{"formula": "Cs₃YF₆", "sg": "Pm3̄n", "xc": "DFT-r2SCAN", "E_f [eV/atom]": -3.50}